{"formula": "Ca2BiSb", "sg": "R3m", "xc": "PET-OMat-S (machine-learned potential)", "remark": "without LO-TO splitting", "highest-frequency Γ mode without LO–TO splitting [cm-1]": 200}
{"formula": "Ca6Mg5Al", "sg": "Immm", "xc": "PBEsol", "remark": "without LO-TO splitting", "highest-frequency Γ mode without LO–TO splitting [cm-1]": 215}
{"formula": "Fe2NiAs", "sg": "I-4", "xc": "PET-OMat-S (machine-learned potential)", "remark": "without LO-TO splitting", "highest-frequency Γ mode without LO–TO splitting [cm-1]": 322}
{"formula": "NbVMo2B4", "sg": "Amm2", "xc": "PBEsol", "remark": "without LO-TO splitting", "highest-frequency Γ mode without LO–TO splitting [cm-1]": 789}